Q: What does PBE+U give for a neutral interstitial H atom in potassium chromite (space group C2/m) (32-atom host supercell)?
A: The total spin moment per cell is 1 μB and the largest local spin magnetic moment μ_spin is 3.660 μB.

Task: estimate the GGA-PBE result for a (101)-oriented surface of cupric oxide (space group P4_2/mmc) (film thickness 7.6 Å).
Answer: density of states within about 0.2 eV of the Fermi energy 0.678 states/eV per atom

Task: estimate the GGA-PBEsol result for a two-dimensional structure of SnSb2Te4 (space group R-3m) (layer count 1).
Answer: computed Eg^dir 0.796 eV

Task: estimate the GGA-PBE result for the (001) surface of TiSiO4 (space group P2/c) (6.7 Å film) (remark: doubtful: it includes the strain energy of another functional's geometry).
Answer: γ_surf 1.08 J m-2

Q: What does rev-vdW-DF2 give for a two-dimensional structure of MoReS4 (space group Pmma) (3 monolayers)?
A: The density of states within about 0.2 eV of the Fermi energy is 0.495 states/eV per atom.

Q: What does GGA-PBEsol give for a (11-20)-oriented surface of PtPdSi4 (space group R-3m) (film thickness 8.7 Å) (remark: doubtful: it includes the strain energy of another functional's geometry)?
A: The γ_surf is 1.02 J m-2.

Q: What does PET-MAD-S 1.6 (machine-learned potential) give for a (11-20)-oriented surface of NiAs-type PtSb (film thickness 10.6 Å)?
A: The γ_surf is 0.82 J m-2.

Q: What does GGA-PBEsol give for a (11-20)-oriented surface of ordered Ge0.25Si0.75 (space group P3m1) (H-capped slab of thickness 9.6 Å)?
A: The electron affinity (EA) is 3.43 eV.

Q: What does GGA-PBE give for a (0001)-oriented surface of Ni3Sn-type Mg0.75Cd0.25 (film thickness 10.1 Å) (remark: doubtful)?
A: The γ_surf is 0.49 J m-2.

Q: What does MACE-MPA-0 (machine-learned potential) give for a Zn substitutional on Al (next to 6 Al and 8 Ru) in Ru2Al3 (space group I4/mmm) (substituted fraction x = 1/15)?
A: The energy of substitution is 1.36 eV.

Task: estimate the r²SCAN result for Sb substituting for Nb (3-fold site) in Ta2NbN3 (space group P3) (1 in 6).
Answer: density of states within about 0.4 eV of the Fermi energy 0.120 states/eV per atom

Experimentally, ZnO (P63mc) has an ionisation energy of 7.47 eV.
Q: What does HSE06@PBE give for a (001)-oriented surface of rock-salt zinc oxide (film thickness 12.8 Å)?
A: The ionisation energy is 6.54 eV.

Task: estimate the GGA-PBEsol result for Ta2NbVO10 (space group Pm).
Answer: average distance from V to its 2 nearest neighbors 1.672 angstrom and average distance from Nb to its 2 nearest neighbors 1.837 angstrom

Task: estimate the GGA-PBEsol result for a (110)-oriented surface of Fe2CoNi (space group P4/mmm) (film thickness 4.1 Å).
Answer: net magnetization 2.05 μB/atom

Measurements on AlN (P63mc) find an ionisation energy of 9.5 eV (air-exposed epitaxial film, unchanged after sputter and anneal, synchrotron ARUPS).
Task: estimate the r²SCAN result for the (11-20) surface of wurtzite AlN (space group P63mc) (4.7 Å film).
Answer: ionisation energy 5.58 eV

Task: estimate the LAK result for a substitutional Si impurity in a sheet of carbon (biaxial ε∥ = +3.2%, doping level 1 in 32) (remark: doubtful: it includes the strain energy of another functional's geometry).
Answer: energy of substitution 2.79 eV

Q: What does GGA-PBEsol give for the (11-20) surface of AlInN2 (space group R3m) (4.9 Å film)?
A: The ionisation energy is 4.97 eV.

Task: estimate the MACE-MPA-0 (machine-learned potential) result for a neutral Bi vacancy in a sheet of CdBiO2Cl (20-atom supercell, elemental reference states).
Answer: E_form 4.96 eV

Task: estimate the GGA-PBE result for a B substitutional on Si in ordered Sn0.1Si0.4Ge0.5 (space group I-4) (25% B doping).
Answer: computed largest Eg near the Fermi energy 0.300 eV and computed HOMO-LUMO gap 0.000 eV

Q: What does BLYP give for a (100)-oriented surface of lautite (CuAsS) (film thickness 16.9 Å) (remark: doubtful: it includes the strain energy of another functional's geometry)?
A: The γ_surf is 0.22 J m-2.

Task: estimate the GGA-PBE result for Sb substituting for Ge in SnGeO4 (space group Cmmm) (1 in 4).
Answer: lattice constant a 6.645 angstrom, b lattice parameter 6.730 angstrom, unit-cell parameter c 3.144 angstrom, ⟨dNN⟩ (dopant site, 6-fold coordination) 2.058 angstrom and volumetric strain based on volume per atom 5.022 %

Q: What does r²SCAN give for a two-dimensional structure of H2CrO2 (space group Cmc2_1) (2 monolayers) (remark: not the ground state)?
A: The largest local spin magnetic moment μ_spin is 3.021 μB.

Q: What does LDA give for a (11-20)-oriented surface of lithium zinc antimonide (space group P6_3mc) (film thickness 8.7 Å)?
A: The γ_surf is 0.64 J m-2.

Task: estimate the GGA-PBE result for a neutral interstitial H atom in MoCoSi (space group F-43m) (24-atom supercell, elemental reference states).
Answer: E_form 0.79 eV

Task: estimate the r²SCAN result for Sc3Al (space group P6_3/mmc).
Answer: density of states within about 0.4 eV of the Fermi energy 1.235 states/eV per atom

Q: What does r²SCAN give for a (001)-oriented surface of rock-salt strontium sulfide (film thickness 14.8 Å)?
A: The ionisation energy is 4.71 eV.

Q: What does GGA-PBEsol give for a (010)-oriented surface of Pt2AuAg (space group C2/m) (film thickness 7.0 Å)?
A: The average nearest-neighbor distance ⟨dNN⟩ is 2.691 angstrom, the z_max − z_min of the slab's atomic positions is 5.663 angstrom and the shortest interatomic distance is 2.594 angstrom.

Q: What does GGA-PBE give for ordered Bi2Sn0.5Ge1.5O7 (space group R-3m) (remark: doubtful: the cell and its end members may not have kept one structure)?
A: The energy of mixing ΔE_mix (reference states: Bi2Sn2O7 and Bi2Ge2O7, both in space group Fd-3m) is 0.057 meV per atom.

Task: estimate the revPBE result for a neutral Si vacancy (site 3 of 3) in SnSi5C6 (space group R3) (24-atom supercell, elemental reference states) (remark: doubtful: it includes the strain energy of another functional's geometry).
Answer: E_form 7.60 eV

Q: What does GGA-PBEsol give for a (010)-oriented surface of HfTa2C3 (space group Immm) (film thickness 9.0 Å)?
A: The work function φ is 3.51 eV.

Q: What does r²SCAN give for a Pt substitutional on Ni in FeNi4 (space group C2/m) (substituted fraction x = 1/24)?
A: The density of states within about 0.4 eV of the Fermi energy is 0.940 states/eV per atom, the spin polarization P close to the Fermi level is -69.58 %, the total spin moment per cell is 35.34 μB and the largest local spin magnetic moment μ_spin is 3.156 μB.

Task: estimate the GGA-PBE result for a neutral Al-on-In antisite in ordered Al0.75In0.25N (space group P-43m) (32-atom supercell, elemental reference states).
Answer: E_form -3.27 eV